| Crystal | Space group | System | Theory | Remark | Result |
|---|---|---|---|---|---|
| Al3Lu | Pm-3m | Lu on Al's site | RPBE + dilute-defect thermodynamics with r2SCAN vibrations | not checked against measurements | lg cd at thermal equilibrium, 400 °C, stoichiometric material, cd per lattice site -12.1; log10 ceq (per lattice site) at 400 °C, Al-rich by 0.2 at.% -19.1; log10 ceq (per lattice site) at 400 °C, Lu-rich by 0.2 at.% -2.7 |
| copper (Cu) | Fm-3m, #225 | migration of a substitutional Hf impurity atom into a neighboring V_Cu, 2.53 Å hop along (0, 0.5, 0.5) in fractional coordinates | LAK + a wind-force scattering model | the same calculation in r2SCAN missed its lab check; may depend on the cell's size | K (= Z*w·ρ, j ∥ jump direction, negative along the electron flow) -190 micro-ohm cm |
| tungsten (W) | Im-3m, #229 | Li diffusion via vacancies, substitutional on the W site, paired with V_W | r²SCAN | - | Bader charge of Li in the lowest-energy configuration 0.83 e; μ(Li) in the lowest-energy state 0.0 μB; ground-state relaxation volume -7.2 Å^3; shortest Li–W interatomic distance in the most stable configuration 2.73 angstrom |
| gas-phase dissociative electron attachment e⁻ + 1,2,4,5-C6H2F4 → C6H2F3 (SMILES Fc1[c]cc(F)c(F)c1) + F⁻ | - | parent molecule: 1,2,4,5-tetrafluorobenzene | ωB97M-V//ωB97X-D3(BJ) | not checked against measurements | 0 K thermochemical threshold energy 2.07 eV |
| bare RuAl(110) | - | surface Ru atom (bonded to 6 Al and 4 Ru, and to Cl of the adsorbate; 0.1 Å above the adsorbate-free surface's top heavy atom) beside intact adsorbed SiH3Cl, coverage 1.00 per nm² | r2SCAN ΔSCF on r2SCAN+rVV10 geometries | its lab check passed, but had no case like this; its calibration, in a metal, may not carry over; at best metastable, as a reacted form is lower | Ru 3d5/2 core-level binding energy relative to EF (calibrated against one experimental peak) 278.72 eV |
| hydroxylated monoclinic ZrO2(-111), with 4.5 bridging OH per nm² | - | reaction O-H* + Mo(C6H6)2 → O-Mo(C6H6)(C6H6·H)*, 1.33 nm² cell, gas at 10 Pa | transition-state theory on r2SCAN+rVV10 | this method missed its lab check on sticking probabilities; a lower path may exist; from a constrained structure, not a true saddle; with estimated vibrations | log10 of the attempt frequency for reaction from the adsorbed state in s⁻¹ at 250 °C 12.2; log10 of the rate constant from the adsorbed state in s⁻¹ at 250 °C -15.4 |
| amorphous InGaZnO4 | - | O atom (of a hydroxyl; neighbours Zn at 2.02 Å (which has 5 O), Zn at 2.06 Å (5 O), In at 2.22 Å (6 O); H at 0.973 Å; 0.97 Å from the defect) at interstitial H (charge -1; as a hydroxyl; nearest metals Zn at 2.4 Å, Zn at 2.5 Å, Ga at 2.5 Å, Ga at 2.5 Å and In at 2.8 Å) | HSE06 on r2SCAN geometries | such values missed their lab check; a learned potential made the glass; metals trap two of the electrons, and in HSE06 such forms are almost never as stable as charge +1 | ¹⁷O QCC (C_Q) -5.49 MHz; ηQ 0.46 |
| isolated neutral Mg–Fe diatomic system | - | lowest-energy state found, ratio of the interatomic potential to the unscreened nuclear repulsion | scalar-relativistic r2SCAN | not checked against measurements | Coulomb screening factor for atoms 1 Å apart 0.0125; Coulomb screening factor for atoms 1.1 Å apart 0.00866; Coulomb screening factor for atoms 1.2 Å apart 0.00608; Coulomb screening factor for atoms 1.3 Å apart 0.00435; Coulomb screening factor for atoms 1.4 Å apart 0.00317; Coulomb screening factor for atoms 1.5 Å apart 0.00235 |